Calculations on an O atom (bonded to 3 Ga; 3.42 Å from the defect) at interstitial H (charge -1; as H on metal; nearest metals Ga at 1.6 Å, Ga at 1.6 Å, Ga at 2.5 Å, Ga at 3.1 Å and Ga at 3.3 Å) in amorphous In-Ga-Zn-O (In:Ga:Zn = 1:4:1) with r²SCAN (remark: such values missed their lab check; a learned potential made the glass; usually not the lowest form at this charge; includes a lasting rearrangement of the glass) yield a ¹⁷O quadrupolar coupling constant C_Q of 3.43 MHz and a quadrupolar asymmetry parameter η_Q of 0.62.
With transition-state theory on RPBE with r²SCAN+rVV10's prefactor, we obtain for a single Pd adatom on Pt(111) (remark: the same calculation in r2SCAN+rVV10 missed its lab check on barriers) a hop frequency per pathway in the easiest direction at 25 °C of 6.8e+08 s⁻¹, a hop frequency per pathway in the easiest direction at 100 °C of 3.5e+09 s⁻¹, a hop frequency per pathway in the easiest direction at 250 °C of 2.3e+10 s⁻¹ and a hop frequency per pathway in the easiest direction at 400 °C of 6.4e+10 s⁻¹.
Calculations on thermal atomic layer deposition of Ni2Al3 from Ni(PF3)4 followed by AlH(CH3)2 on the Al-terminated Ni2Al3(10-11) surface (doses: 10 Pa for 2 s then 100 Pa for 10 s, with 5 s purges) with a mean-field microkinetic model on optB88-vdW//rev-vdW-DF2 (worse than guessing on published processes) (remark: this model missed its lab check; the cycles deposit an excess of the co-reactant's metal; the co-reactant alone keeps depositing its own metal) yield a net Al atom uptake per ALD cycle at 100 °C of 130 atoms/nm² and a net Ni atom uptake per ALD cycle at 100 °C of 0.00 atoms/nm².
Calculations on a Ge dopant on an Al site (GeAl) in zinc-blende AlAs (total magnetization (μB): 0 for q = +1, 1 for q = 0) with HSE06 (remark: such values missed their lab check) yield a lattice relaxation energy in charge state +1, starting from the relaxed structure of charge state 0 of 0.22 eV, a Huang–Rhys factor S for relaxation in charge state +1 from the geometry of charge state 0 of 8.5, an effective vibrational energy ħΩ of the charge +1 state along the +1/0 configuration coordinate of 24 meV, a lattice relaxation energy in charge state 0, starting from the relaxed structure of charge state +1 of 0.19 eV, a Huang–Rhys factor S for relaxation in charge state 0 from the geometry of charge state +1 of 8.1 and an effective vibrational energy ħΩ of the charge 0 state along the +1/0 configuration coordinate of 22 meV.